First-principles data

formula, space group, case, theory, result
orthorhombic Zn10MgLa, "Pmmm, no. 47", -, DFT-r2SCAN, ρλ product along the least favorable axis 25.8 ×10⁻¹⁶ Ω m²
scheelite-type calcium molybdate, -, -, DFT-r2SCAN, effective mass of holes in the a–b plane 2.2 m0; hole mass parallel to the c-axis 17 m0
rhombohedral ordered Sr0.25Ca0.75Ag2, "R3m, no. 160", -, DFT-r2SCAN, unscreened plasma energy of the conduction electrons 4.18 eV; lowest principal unscreened plasma frequency 4.11 eV; energy of the lowest-lying plasmon 8.48 eV; plasmonic quality factor −ε1/ε2 at 633 nm 2.8; solar absorptivity of the opaque material 19 %; T_vis of a 10 nm film 59 %
monoclinic NpNiTlSe3, "P2_1/m, no. 11", -, r2SCAN+rVV10, average Bader volume of Tl 30.0 Å3; average Bader volume of Ni 13.3 Å3; average Bader volume of Np 20.8 Å3; average Bader volume of Se 31.6 Å3
monoclinic ScCu2Te3, "P2_1/m, no. 11", -, r2SCAN+rVV10, average Bader volume of Cu 14.6 Å3; average Bader volume of Sc 11.4 Å3; average Bader volume of Te 37.2 Å3
monoclinic Zn2Rb2TeO6, "C2/m, no. 12", -, DFT-r2SCAN, E_above_hull 25 meV per atom; energy of cohesion 3.70 eV per atom; ρ 5.34 g/cm³; ΔHf (incl. SOC) -1.530 eV per atom
orthorhombic SnInTi6, "Amm2, no. 38", 119Sn Mössbauer resonance, DFT-r2SCAN, δ(Sn) relative to CaSnO3 or SnO2 1.50 mm/s; nuclear quadrupole splitting of Sn -0.19 mm/s; principal EFG component Vzz at the Sn site 2.21 ×10²¹ V/m²; asymmetry parameter of the electric field gradient at Sn 0.47
trigonal Cd2Li14O9, "P-3, no. 147", -, DFT-r2SCAN, formation enthalpy -1.78 eV per atom
rhombohedral Re2ScBa4O12, "R-3m, no. 166", -, DFT-r2SCAN, density of states at the Fermi level with spin-orbit coupling 0.31 per eV per atom
tetragonal V2H (divanadium hydride), "I4_1/amd, no. 141", -, DFT-r2SCAN, formation enthalpy -0.18 eV per atom
Cs4Mg3CdF12, R-3m, -, DFT-r2SCAN, bulk modulus divided by modulus of rigidity 2.08; speed of longitudinal sound waves 4.30 km/s; shear wave velocity 2.33 km/s; mean sound velocity vm 2.60 km/s; ΘD 303 K; κ_min 0.76 W/m-K
orthorhombic Zn9Mg2Sr3, "Immm, no. 71", -, DFT-r2SCAN, density of electronic states at εF 0.40 per eV per atom